Computed values

Tl3In2Cl2Br3 (No. 8), -1.2% biaxial strain in the (001) plane; DFT (r2SCAN); elastic strain energy 0.628 meV per atom; average in-plane stress (σxx + σyy)/2 (tensile > 0) -0.235 GPa
AgIO3 (No. 160); DFT-LDA; hole conductivity effective mass (directional harmonic mean) 1.143 m_0
InGaBi2S2 (No. 8), +3.38% shear strain between [001] and [010]; r2SCAN+D3(BJ) (remark: without LO-TO splitting); maximum zone-center phonon frequency (no LO-TO splitting) 292 cm^-1
CsLiGeF6 (P312); hybrid DFT (HSE06); calculated band gap Eg 8.50 eV
IrAl2 (No. 71); r2SCAN-L; formation energy -0.78 eV atom⁻¹
MgZrCo4 (F-43m); MACE-MPA-0 (machine-learned potential); polycrystalline shear modulus in the Voigt-Reuss-Hill approximation 53.15 GPa; VRH-averaged elastic modulus E 141.9 GPa; second-order elastic constant C11 201.5 GPa; second-order elastic constant C12 114.5 GPa; second-order elastic constant C44 60.77 GPa; Poisson's ratio νH in the Hill approximation 0.335
Ba3SrLi3AgAs4 (No. 8); PET-MAD-S 1.6 (machine-learned potential); mean atomic volume 26.5 Å^3/atom
OsGaTl (No. 107); DFT (r2SCAN); density 14.36 g/cm^3; average nearest-neighbor distance 2.647 angstrom; a-axis lattice constant 3.306 angstrom
ZrIr2Ga (No. 139); vdW-DF-cx; electronic DOS in a window of about ±0.4 eV centered on the Fermi energy 0.264 states/eV per atom
dehydroxylated pyrophyllite (Al2Si4O11); SevenNet-l3i5+D3(BJ) (machine-learned potential); formation energy -2.86 eV atom⁻¹
Rh2PdZn3 (No. 123), +1% biaxial strain in the (100) plane, other dimensions held; vdW-DF2; electronic DOS in a window of about ±0.2 eV centered on the Fermi energy 0.479 states/eV per atom; elastic strain energy 2.003 meV per atom; average in-plane stress (σxx + σyy)/2 (tensile > 0) 2.422 GPa
MoCu2 (No. 139); DFT (PBEsol); second-order elastic constant C13 179.2 GPa; second-order elastic constant C33 234.6 GPa; second-order elastic constant C44 128.7 GPa; Drude ħω_p (rms average over x, y and z) 7.077 eV; in-plane Drude plasma frequency 7.910 eV; unscreened plasma frequency along c 5.011 eV